Calculated properties

Crystal	Symmetry	System	Functional	Surface energy [J/m2]
Ti<sub>3</sub>Co<sub>2</sub>Cu<sub>2</sub>Sb<sub>4</sub>	R3m, #160	(0001) face	r²SCAN	0.59
ZnBe<sub>4</sub>Se<sub>5</sub>	R3m, #160	(11-23) face	r²SCAN	0.54
WIrGa	F-43m, #216	(111) face	r²SCAN	2.31
ScHfTiN3	P3m1	(10-12) surface	r²SCAN	1.54
YNiZnSi<sub>2</sub>	I-4m2, #119	(103) face, non-spin-polarized	GGA-PBEsol	1.49
NaPrSnSe<sub>3</sub>	Imm2, #44	(010) face	r2SCAN+rVV10	0.45
CsTlBr3	Fm-3m	(221) surface	r2SCAN+rVV10	0.21
CsFeF<sub>6</sub>	R-3, #148	(01-12) face	r²SCAN	0.15
Mn<sub>3</sub>Fe<sub>3</sub>Si<sub>2</sub>	R3m, #160	(01-18) face	r²SCAN	1.91
GaGeSe	P-3m1, #164	(10-12) face	r2SCAN+D4	0.85
NiBeP	F-43m, #216	(111) face, non-spin-polarized	r²SCAN	1.24
GaTe	I4/mcm	(321) surface	r2SCAN+rVV10	0.33